At the TM level, Be substituting for Al in Ta2AlC MAX phase (P63/mmc) (25% Be) shows an electronic DOS in a window of about ±0.4 eV centered on the Fermi energy of 0.352 states/eV per atom.
According to r2SCAN+D3(BJ), a freestanding sheet of ordered WSe₀.₅Te₁.₅ (Pm) (2-layer) has an avg. NN distance rNN of 2.651 Å, a thickness between the outermost atoms of 11.02 Å and a mean spacing of neighbouring layers of 7.090 Å.
According to r2SCAN, Al₂PtSiSr(1 0 0) (I4mm) (6.3 Å thick film) has an avg. NN distance rNN of 2.639 Å, a geometric slab thickness excluding atomic radii of 4.368 Å and a smallest interatomic separation of 2.471 Å.
At the PBEsol level, Al at the Ga position in GaTi₆Zn (Pm-3) (1 of 4 replaced) shows a substitutional energy of 0.52 eV.
According to r2SCAN, Au at the Hg position in Ga₂HgS₂Se₂ (C2) (1 of 5 replaced) has a calculated largest spacing between adjacent energy levels near the Fermi level of 0.950 eV and a calculated E_gap (HOMO-LUMO) of 0.029 eV.
According to PBEsol, Te at the Se position (site 1 of 3) in Cr₇Se₈ (C2/m) (1 of 16 replaced) has a substitutional energy of 0.67 eV.
According to PBEsol, the neutral Al vacancy in AlCo₂GaNi₂Ti₂ (P-4m2) (pure-element reservoirs, 32-atom supercell) has an energy of formation of 3.50 eV.
At the PBEsol+DMFT level, Ta₃VW₄(1 1 0) (P4/mmm) (4.5 Å thick film) shows a largest persistent d-electron local moment in the paramagnet of 0.222 Bohr magnetons, a largest instantaneous d-shell moment m_inst of 1.835 Bohr magnetons and a quasiparticle mass renormalization of 1.036.
According to HSE06, AgCdCuSe₄Sn (C2) (remark: doubtful: it includes the strain energy of another functional's geometry) has an alloy formation enthalpy from the I-42m parent compounds Cu₂CdSnSe₄ and Ag₂CdSnSe₄ of 0.300 meV per atom.
At the r2SCAN level, Si at the Au position in fluorite-type AuIn₂ (1 of 8 replaced) (remark: doubtful) shows a substitutional energy of 1.65 eV.
According to BEEF-vdW, Au₄HfPd₄ (I4/mmm) (remark: doubtful: it includes the strain energy of another functional's geometry) has a heat of formation of -0.40 eV/atom.
According to RS-DDH, Ag₂O₂Pd (C2/m) has a calculated largest spacing between adjacent energy levels near the Fermi level of 1.199 eV and a calculated E_gap (HOMO-LUMO) of 1.199 eV.
At the PBEsol level, a (100) slab of AlRu₄Ti₃ (approximately 9 Å thick, {110} in cubic notation, with gallium replacing the outermost aluminum) shows an avg. NN distance rNN of 2.534 Å, a thickness between the outermost atoms of 6.578 Å and a first-neighbor distance from a substitutional site to the film's host atoms of 2.607 Å.
According to PBEsol+DMFT, CrN₄TaTi₂ (P2/m) has a largest persistent d-electron local moment in the paramagnet of 1.729 Bohr magnetons and a largest instantaneous d-shell moment m_inst of 2.352 Bohr magnetons.
At the HISS level, Rh substituting for Hf in AlB2-type HfB2 (P6/mmm) (1 in 8) shows an electronic DOS in a window of about ±0.4 eV centered on the Fermi energy of 0.157 states/eV per atom.
At the HSE06 level, Pt₂ScZn (P4/mmm) shows a calculated energy band gap of 0.00 eV.